Calculated properties

formula & space group & functional & θD^el [K] \\
\hline
Na2YS2F & Cmmm & DFT-PBEsol & 373.9 \\
NaCl-type chromium monotelluride & - & DFT-PBE & 250.2 \\